Computed values

## (100) surface of body-centred tetragonal (P42/mnm) AlN, chemical potential of water -1.0 eV, referenced to the energy of a free H2O molecule at 0 K, lowest-energy termination identified
r2SCAN+rVV10 results
remark: this method missed its lab check
γ_s: -0.40 J/m²